compound  symmetry  case  functional  remark  result
hexagonal KCuTe (11$\bar{2}$0) surface  P$\bar{6}$m2  11.0 Å film  HISS  doubtful: it includes the strain energy of another functional's geometry  γ$_{surf}$ 0.36 J m⁻²
L21 ScPt$_2$In (110) surface  -  4.6 Å film  r2SCAN+SOC  doubtful: it includes the strain energy of another functional's geometry  γ$_{surf}$ 1.17 J m⁻²
cubic Fe$_7$Rh  Im$\bar{3}$m  neutral rhodium vacancy, 32-atom cell, Rh-rich  SevenNet-0 (machine-learned potential)  -  ΔE$_f$ 2.82 eV
monoclinic AuO  C2/c  -  mBEEF  -  N(E) within ~0.2 eV of E$_F$ 0.203 states/eV per atom
cubic WAl$_{12}$  Im$\bar{3}$  zirconium substitutional on aluminum, 1 in 24  r²SCAN  -  energy of substitution -0.03 eV
triclinic AgSnF$_6$  P$\bar{1}$  neutral tin vacancy, 32-atom cell  LDA  -  N(E) within ~0.4 eV of E$_F$ 0.441 states/eV per atom
tetragonal Cd$_4$AsSe$_2$I  I$\bar{4}$2m  neutral cadmium vacancy, 32-atom cell, from the pure elements  r2SCAN+D3(BJ)-ATM  doubtful: it includes the strain energy of another functional's geometry  ΔE$_f$ 3.07 eV
ScTi3Co16Au4  P-43m  -  PBEsol+DMFT  -  calculated E$_g$ 0.00 eV
CaFeNiSi2  I-4m2  (100) surface, 5.8 Å film  PBEsol+DMFT  -  largest long-lived d-shell local moment in the paramagnetic state 1.562 μB; largest unscreened (instantaneous) d-shell local moment 2.113 μB; quasiparticle mass renormalization 3.309
UBiTe  P4/nmm  (100) surface, 6.5 Å film  PBEsol  -  calculated E$_g$ 0.00 eV
orthorhombic Ta$_4$Ga$_2$N  Pbam  -  r²SCAN  -  N(E) within ~0.4 eV of E$_F$ 0.360 states/eV per atom
triclinic Cs$_2$Fe$_2$TeI$_7$  P1  far pair  PBEsol  not the ground state  cell length a 7.281 Å; lattice parameter b 8.234 Å; length of lattice vector c 17.58 Å; shortest Te–Te distance 5.510 Å
monoclinic Zn$_3$Ta$_2$O$_8$  C2/c  cobalt substitutional on zinc (site 1 of 2), 1 in 6  TASK  -  M$_{tot}$ per cell 2.99 μB; maximum local spin moment 2.680 μB
Cr2NiB2  P4/mbm  -  r²SCAN  -  N(E) within ~0.4 eV of E$_F$ 0.682 states/eV per atom
monoclinic MgYAg$_6$  C2/m  neutral yttrium vacancy, 32-atom cell, from the pure elements  PET-MAD-S 1.6 (machine-learned potential)  -  ΔE$_f$ 2.21 eV
Ni2Se3  R-3c  neutral Ni vacancy, 30-atom cell, Ni-rich  optB86b-vdW  doubtful: it includes the strain energy of another functional's geometry  ΔE$_f$ 1.14 eV
monoclinic ordered InAs$_{0.25}$Sb$_{0.75}$  Pm  neutral antimony vacancy (site 3 of 3), 32-atom cell, from the pure elements  r²SCAN  doubtful  ΔE$_f$ 2.23 eV
Sc3Zn2In  P4/mmm  -  PBEsol  -  average volume per atom 19.2 Å^3/atom
rhombohedral HfTa$_2$Nb$_2$C$_5$  R$\bar{3}$m  neutral niobium vacancy, 40-atom cell, from the pure elements  OFR2  doubtful: it includes the strain energy of another functional's geometry  ΔE$_f$ 5.45 eV
trigonal HfSnS$_4$  P$\bar{3}$m1  neutral hafnium vacancy, 36-atom cell, from the pure elements  MACE-MPA-0+D3(BJ) (machine-learned potential)  -  ΔE$_f$ 6.79 eV
ErH3O3  P63/m  (0001) surface, 3.5 Å film  r²SCAN  not the ground state; doubtful: the cells may be in different spin or electronic states, so their differences needn't come from the stated change  calculated E$_g$ 3.24 eV
tetragonal MoNi$_8$  I4/mmm  neutral nickel vacancy (next to 2 Mo and 10 Ni), 27-atom cell  PBEsol  -  N(E) within ~0.4 eV of E$_F$ 1.237 states/eV per atom
tetragonal Sb$_2$H$_8$IBr  P4mm  -  vdW-DF3-opt1  -  formation energy per atom 0.05 eV atom⁻¹
rhombohedral Sc$_4$Zn$_3$Si  R$\bar{3}$m  -  HSE06  -  calculated E$_g$ 0.00 eV